Computed values

the trigonal Fe5Si (10-10) surface [#164] (10.2 Å thin film) was studied in DFT-HSE06 (remark: doubtful), where its work function equals 4.07 eV.